Calculated properties

[GGA-PBEsol] HfSc3Ta4Ga4 (space group I4mm): bulk modulus K = 121 GPa
[GGA-PBEsol] SrAgCuSi2 (space group I-4m2): bulk modulus K = 89 GPa
[SevenNet-l3i5 (machine-learned potential)] Zr6InSi (space group Pm-3): bulk modulus K = 107 GPa
[MACE-MPA-0 (machine-learned potential)] Mg3CdB8 (space group P6/mmm): bulk modulus K = 168 GPa